DFT results

## Zn and Sn co-doped wurtzite GaN (25% and 25% of cation sites, respectively), fully relaxed, single Ga24Zn12Sn12N48 SQS, single domain
HSE06 results
remark: not checked against measurements
piezoelectric tensor component e33: 0.96 C/m2
piezoelectric tensor component e31: -0.45 C/m2
piezoelectric tensor component e15: -0.32 C/m2
substrate-clamped piezoelectric coefficient (e31,f): -0.72 C/m2

## Sc-substituted wurtzite ZnO (cation-site fraction 8.33%) with compensating cation vacancies (cation-site fraction 4.17%), fully relaxed, single Zn42Sc4O48 SQS, single domain
PBEsol results
remark: not checked against measurements; functionals disagree widely
piezoelectric tensor component e33: 3.15 C/m2

## polar Pca2₁ phase of ZrO2 with 6.25 cat.% Sc and H on 3.12% of anion sites, no applied stress, random alloy modelled by one Zr30Sc2O62H2 SQS, single-domain, axis convention: 1 the longest axis, 3 parallel to P on the fluorite-referenced branch
HSE06 results
remark: not checked against measurements
piezoelectric tensor component e33: -1.22 C/m2
piezoelectric tensor component e31: -1.83 C/m2
piezoelectric tensor component e32: -1.68 C/m2
piezoelectric tensor component e15: -0.31 C/m2
piezoelectric tensor component e24: 0.55 C/m2

## polar Pca2₁ phase of ZrO2 with 12.5 cat.% Ga and compensating vacancies on 3.12% of O sites, (111) film with εxx = εyy = 0% in the film plane, one quasirandom Zr28Ga4O62 supercell, monodomain, index 1 for the long axis, index 3 for the polarization direction relative to fluorite
r2SCAN results
remark: not checked against measurements; the polar phase is strongly distorted
piezoelectric tensor component e33: -0.93 C/m2
piezoelectric tensor component e31: -0.52 C/m2
piezoelectric tensor component e32: -2.00 C/m2
piezoelectric tensor component e15: -0.15 C/m2
piezoelectric tensor component e24: 0.91 C/m2

## polar Pca2₁ phase of ZrO2 with 6.25 cat.% Zn and 6.25 cat.% W, no applied stress, random alloy modelled by one Zr28Zn2W2O64 SQS, single-domain, axis convention: 1 the longest axis, 3 parallel to P on the fluorite-referenced branch
HSE06 results
remark: not checked against measurements
piezoelectric tensor component e33: -1.84 C/m2
piezoelectric tensor component e31: -3.09 C/m2
piezoelectric tensor component e32: -2.29 C/m2
piezoelectric tensor component e15: -0.41 C/m2
piezoelectric tensor component e24: 0.55 C/m2

## polar Pca2₁ phase of HfO2 with 6.25 cat.% Ba and compensating vacancies on 3.12% of O sites, (111) film with εxx = εyy = +2% in the film plane, one quasirandom Hf30Ba2O62 supercell, monodomain, index 1 for the long axis, index 3 for the polarization direction relative to fluorite
LDA results
remark: not checked against measurements; functionals disagree widely
piezoelectric tensor component e33: -1.47 C/m2

## polar Pca2₁ phase of HfO2 with 12.5 cat.% Ho and compensating vacancies on 3.12% of O sites, no applied stress, random alloy modelled by one Hf28Ho4O62 SQS, single-domain, axis convention: 1 the longest axis, 3 parallel to P on the fluorite-referenced branch
PBEsol results
remark: not checked against measurements
piezoelectric tensor component e33: -0.62 C/m2
piezoelectric tensor component e31: 0.04 C/m2
piezoelectric tensor component e32: -0.99 C/m2
piezoelectric tensor component e15: 0.27 C/m2
piezoelectric tensor component e24: 0.70 C/m2

## w-ZnO:Ca with Ca at 50% of cation sites, fully relaxed, single Zn24Ca24O48 SQS, single domain
PBEsol results
remark: not checked against measurements
piezoelectric tensor component e33: 2.53 C/m2
piezoelectric tensor component e31: -0.54 C/m2
piezoelectric tensor component e15: -0.22 C/m2
substrate-clamped piezoelectric coefficient (e31,f): -2.93 C/m2

## 6.25 cat% Al-doped polar orthorhombic ZrO2 (Pca21) with charge-compensating vacancies on 1.56% of the oxygen sites and dopants sequentially filling neighboring cation layers perpendicular to the c axis, zero stress, Zr30Al2O63 supercell, single domain, axis 1 ∥ long axis, axis 3 ∥ P (fluorite reference)
r2SCAN+rVV10 results
remark: not checked against measurements
piezoelectric tensor component e33: -1.57 C/m2
piezoelectric tensor component e31: -1.89 C/m2
piezoelectric tensor component e32: -1.74 C/m2
piezoelectric tensor component e15: -0.29 C/m2
piezoelectric tensor component e24: 0.68 C/m2

## Mg and Si co-doped wurtzite Al0.67Sc0.33N (2.08% and 2.08% of cation sites, respectively), fully relaxed, single Al30Sc16SiMgN48 SQS, single domain
HSE06 results
remark: not checked against measurements
piezoelectric tensor component e33: 2.51 C/m2
piezoelectric tensor component e31: -0.71 C/m2
piezoelectric tensor component e15: -0.24 C/m2
substrate-clamped piezoelectric coefficient (e31,f): -2.32 C/m2

## polar Pca2₁ phase of Hf0.5Zr0.5O2 with 6.25 cat.% Y and 3.12 cat.% W, no applied stress, random alloy modelled by one Zr15Hf14Y2WO64 SQS, single-domain, axis convention: 1 the longest axis, 3 parallel to P on the fluorite-referenced branch
r2SCAN+rVV10 results
remark: not checked against measurements
piezoelectric tensor component e33: -1.58 C/m2
piezoelectric tensor component e31: -1.81 C/m2
piezoelectric tensor component e32: -1.70 C/m2
piezoelectric tensor component e15: -0.25 C/m2
piezoelectric tensor component e24: 0.68 C/m2

## polar Pca2₁ phase of HfO2 with 3.12 cat.% Ca and 3.12 cat.% Mo, no applied stress, random alloy modelled by one Hf30CaMoO64 SQS, single-domain, axis convention: 1 the longest axis, 3 parallel to P on the fluorite-referenced branch
r2SCAN results
remark: not checked against measurements
piezoelectric tensor component e33: -1.44 C/m2
piezoelectric tensor component e31: -2.54 C/m2
piezoelectric tensor component e32: -1.69 C/m2
piezoelectric tensor component e15: -0.38 C/m2
piezoelectric tensor component e24: 0.66 C/m2

## polar orthorhombic (Pca21) HfO2 with La on 12.5% of the cation sites and compensating vacancies on 3.12% of the O sites, (001) film at +2% biaxial strain, one quasi-random Hf28La4O62 cell, single domain, axis 1 the long one and 3 along the polarization as counted from fluorite
r2SCAN results
remark: not checked against measurements; the polar phase is strongly distorted
piezoelectric tensor component e33: -1.35 C/m2
piezoelectric tensor component e31: -2.19 C/m2
piezoelectric tensor component e32: -2.05 C/m2
piezoelectric tensor component e15: -0.12 C/m2
piezoelectric tensor component e24: 0.15 C/m2

## Be and Ti co-doped wurtzite AlN (4.17% and 4.17% of cation sites, respectively), fully relaxed, single Al44Be2Ti2N48 SQS, single domain
r2SCAN results
remark: not checked against measurements
piezoelectric tensor component e33: 1.50 C/m2
piezoelectric tensor component e31: -0.51 C/m2
piezoelectric tensor component e15: -0.24 C/m2
substrate-clamped piezoelectric coefficient (e31,f): -0.97 C/m2

## w-ZnS:Cd with Cd at 33.3% of cation sites, fully relaxed, single Zn32Cd16S48 SQS, single domain
PBEsol results
remark: not checked against measurements
piezoelectric tensor component e33: 0.27 C/m2
piezoelectric tensor component e31: -0.19 C/m2
piezoelectric tensor component e15: -0.13 C/m2
substrate-clamped piezoelectric coefficient (e31,f): -0.29 C/m2

## polar Pca2₁ phase of ZrO2 with 3.12 cat.% Y and H on 1.56% of anion sites, no applied stress, random alloy modelled by one Zr31YO63H SQS, single-domain, axis convention: 1 the longest axis, 3 parallel to P on the fluorite-referenced branch
PBEsol results
remark: not checked against measurements
piezoelectric tensor component e33: -1.51 C/m2
piezoelectric tensor component e31: -1.46 C/m2
piezoelectric tensor component e32: -1.74 C/m2
piezoelectric tensor component e15: -0.23 C/m2
piezoelectric tensor component e24: 0.75 C/m2